Computed values

| compound | space group | system | theory | remark | electron band mass [m0] |
|---|---|---|---|---|---|
| ordered Cs0.75Rb0.25Cl0.25I0.75 | R-3m | - | GGA-PBE | - | 0.36 |
| MgGe2ZrO5 | P3m1 | (0001)-plane biaxial strain: -0.75% | rVV10 | doubtful | 0.73 |
| ordered Mg0.5Zn0.5O | Ima2 | +0.75% [010] uniaxial strain | vdW-DF-C09 | - | 0.25 |
| Cs5SrCaP3 (cesium strontium calcium phosphide) | I-4m2 | - | SCAN | - | 0.44 |
| ordered Sc0.5Ga0.5N | R-3m | uniaxially strained by +1.5% along [0001], zero transverse strain | GGA-PBEsol | - | 0.50 |
| HfTi2SiO8 | Pm | +3% uniaxial strain along [010] | LDA | doubtful: the differences between the cells may be largely numerical noise or rounding | 1.15 |
| B1 lithium chloride | - | external pressure of 6 GPa | revPBE+D3(BJ) | - | 0.41 |
| ordered CdBiS2I0.5Br0.5 | Cm | - | GLLB-SC | - | 0.38 |
| Na2PtC2 (sodium platinum carbide) | P-3m1 | - | GGA-PBE | - | 0.14 |
| MgPbSSe | R3m | - | AM05 | - | 0.28 |
| rubidium molybdate | C2/m | +0.75% [100] uniaxial strain | GGA-PBE | doubtful | 2.19 |
| alpha-beryllium chloride | - | +2% (100) biaxial strain, out-of-plane dimension fixed | rVV10 | - | 0.42 |
| ordered W0.25Mo0.75S2 | P-6m2 | - | optB88-vdW | - | 0.61 |
| Y6ScInN8 | P2/m | -0.5% biaxial strain in the (001) plane | GGA-PBE | - | 0.24 |
| TiAsCl | P3m1 | - | PBE+D3(BJ) | doubtful | 4.34 |
| HfSiC2 | P63mc | - | r²SCAN+rVV10 | - | 0.53 |